## Sn2S3 in P21/m, holes
HSE06 with spin–orbit coupling results
thermopower S with 1e+18 carriers/cm³ at 600 K: 547 μV K⁻¹
thermopower S with 1e+19 carriers/cm³ at 600 K: 352 μV K⁻¹
thermopower S with 1e+20 carriers/cm³ at 600 K: 177 μV K⁻¹
thermopower S with 1e+21 carriers/cm³ at 600 K: 81 μV K⁻¹

## C$_{16}$H$_{16}$N$_{2}$O$_{10}$Zn in P1, #1, conduction electrons
r²SCAN with spin–orbit coupling results
thermopower S with 1e+18 carriers/cm³ at 600 K: -688 μV K⁻¹
thermopower S with 1e+19 carriers/cm³ at 600 K: -490 μV K⁻¹
thermopower S with 1e+20 carriers/cm³ at 600 K: -292 μV K⁻¹
thermopower S with 1e+21 carriers/cm³ at 600 K: -95 μV K⁻¹

## Rb$_{2}$PtF$_{6}$ (rubidium hexafluoroplatinate(IV)) in P$\bar{3}$m1, #164, conduction electrons
r²SCAN with spin–orbit coupling results
remark: The electrons are so heavy that they may hop rather than move in bands, which the calculation assumes
thermopower S with 1e+18 carriers/cm³ at 600 K: -829 μV K⁻¹
thermopower S with 1e+19 carriers/cm³ at 600 K: -630 μV K⁻¹
thermopower S with 1e+20 carriers/cm³ at 600 K: -432 μV K⁻¹
thermopower S with 1e+21 carriers/cm³ at 600 K: -231 μV K⁻¹

## BiInPd$_{2}$Hf$_{2}$ in I$\bar{4}$2d, #122, p-type carriers
HSE06 with spin–orbit coupling results
thermopower S with 1e+18 carriers/cm³ at 600 K: 112 μV K⁻¹
thermopower S with 1e+19 carriers/cm³ at 600 K: 429 μV K⁻¹
thermopower S with 1e+20 carriers/cm³ at 600 K: 261 μV K⁻¹
thermopower S with 1e+21 carriers/cm³ at 600 K: 91 μV K⁻¹

## Sr$_{3}$WO$_{6}$ (tristrontium tungstate) in P2$_{1}$/c, #14, conduction electrons
HSE06 with spin–orbit coupling results
thermopower S with 1e+18 carriers/cm³ at 600 K: -653 μV K⁻¹
thermopower S with 1e+19 carriers/cm³ at 600 K: -456 μV K⁻¹
thermopower S with 1e+20 carriers/cm³ at 600 K: -269 μV K⁻¹
thermopower S with 1e+21 carriers/cm³ at 600 K: -124 μV K⁻¹

## SbSe$_{2}$ in C2/m, #12, p-type carriers
HSE06 with spin–orbit coupling results
thermopower S with 1e+18 carriers/cm³ at 600 K: 701 μV K⁻¹
thermopower S with 1e+19 carriers/cm³ at 600 K: 502 μV K⁻¹
thermopower S with 1e+20 carriers/cm³ at 600 K: 305 μV K⁻¹
thermopower S with 1e+21 carriers/cm³ at 600 K: 116 μV K⁻¹

## ZnTiN$_{2}$ (zinc titanium nitride) in I$\bar{4}$2d, #122, p-type carriers
r²SCAN with spin–orbit coupling results
thermopower S with 1e+18 carriers/cm³ at 600 K: 737 μV K⁻¹
thermopower S with 1e+19 carriers/cm³ at 600 K: 539 μV K⁻¹
thermopower S with 1e+20 carriers/cm³ at 600 K: 344 μV K⁻¹
thermopower S with 1e+21 carriers/cm³ at 600 K: 169 μV K⁻¹

## Ta$_{2}$O$_{5}$ (tantalum pentoxide) in C2/m, #12, conduction electrons
HSE06 with spin–orbit coupling results
thermopower S with 1e+18 carriers/cm³ at 600 K: -571 μV K⁻¹
thermopower S with 1e+19 carriers/cm³ at 600 K: -376 μV K⁻¹
thermopower S with 1e+20 carriers/cm³ at 600 K: -201 μV K⁻¹
thermopower S with 1e+21 carriers/cm³ at 600 K: -91 μV K⁻¹